otherwise H-saturated Si(110), reaction SnH3* → SnH* + H2(g) (elimination from an adsorbed fragment; the group's H leaves with one of its own H atoms) at two bonded surface atoms (Ge-SnH3 and Ge-H), lateral cell area of 1.25 nm² / r2SCAN+rVV10 (remark: not checked against measurements; a higher saddle may lie on the way; the surface rearranged as it relaxed) / forward reaction barrier, E$_a$,fwd: 1.37 eV / ΔE‡_rev (adsorbed products): 0.86 eV
otherwise clean Si(001)-2×1, with one As atom just under the site, reaction H* + H* → H2(g) (recombinative desorption) at the two atoms of one dimer (Si-H and Si-H), 2.36 nm² cell / rev-vdW-DF2//r2SCAN+rVV10 (remark: r2SCAN+rVV10 missed its lab check on barriers) / forward reaction barrier, E$_a$,fwd: 2.45 eV / ΔE‡_rev (adsorbed products): 0.70 eV